Within DFT-PBEsol, Fe5RhPt2 [I4/mmm] (biaxial ε∥ = +2%, (001) plane) is found to have a magnetic moment of 1.84 μB per atom.
RaCr2Bi2 [I4/mmm] was studied in EV93, where its magnetic moment equals 0.00 μB per atom.
Within DFT (r2SCAN), ZrCrSi4C6 [Pmm2] (ε_[001] = -3%, uniaxial) is found to have a magnetic moment of 0.16 μB per atom.
Within DFT (r2SCAN), Co2PtPd [Pmmm] (at the lattice parameters of Co2PtCu) is found to have a magnetic moment of 1.16 μB per atom.
FeCuAl [P4/nmm] (spins up-up-down-down) was studied in WC, where its magnetic moment equals 0.00 μB per atom.
Pt4Fe4Ga [I4/mmm] was studied in AM05, where its magnetic moment equals 1.34 μB per atom.
Within DFT-PBEsol, LiLuNiSi [F-43m] (at the lattice parameters of LiScNiSi) is found to have a magnetic moment of 0.00 μB per atom.
RbCrSnSe4 [P1] (P1 order with 67% unlike pairs) was studied in optB88-vdW, where its magnetic moment equals 0.43 μB per atom.
Co3Pd2 [P4/mmm] was studied in optB88-vdW, where its magnetic moment equals 1.20 μB per atom.
Within MS-B86bl, BaNdV2O5 [P4/mmm] is found to have a magnetic moment of 0.71 μB per atom.
Within DFT (r2SCAN), CsCl-type FeAl (biaxial ε∥ = +0.8%, (111) plane) (remark: doubtful: the cell's symmetry or starting geometry may have kept it from a lower structure) is found to have a magnetic moment of 1.05 μB per atom.
UAu2 [Cmmm] (+3% biaxial strain in the (001) plane, other dimensions held) was studied in hybrid DFT (HSE06), where its magnetic moment equals 0.00 μB per atom.
V2MoO6 [P-31m] (at the lattice parameters of Ta2MoO6) was studied in DFT-PBEsol, where its magnetic moment equals 0.44 μB per atom.
Within DFT (r2SCAN), Fe3Co6Ni2Pd4 [Cm] (Cm ordered phase, 67% dissimilar pairs) is found to have a magnetic moment of 1.53 μB per atom.
CrGa [Fd-3m] was studied in HISS, where its magnetic moment equals 0.00 μB per atom.
Within HSE12, Cr3SnN [Pm-3m] is found to have a magnetic moment of 0.00 μB per atom.